Simulation summary

Crystal  Case  Functional  Remark  E_f [CH4(g)/HI(g)/H2(g) reference] [eV]  ΔΔE_ads vs. clean surface (positive = weaker binding) [eV]
F-precovered Ir(111) (11.6 F per nm²) with adsorbed CH2CH2I  1.03 nm² surface supercell  optB88-vdW//rev-vdW-DF2  the same calculation in rev-vdW-DF2 missed its lab check on clean surfaces  -0.74  -1.14